First-principles data

formula	case	functional	remark	min. E_seg, E(most stable segregation site) − E(most stable site in bulk Ir) [eV]
O at the Σ3 (112) symmetric tilt boundary with a [1-10] tilt axis in fcc iridium	1.38 at/nm² of solute	RPBE	the same calculation in r2SCAN missed its lab check	-0.58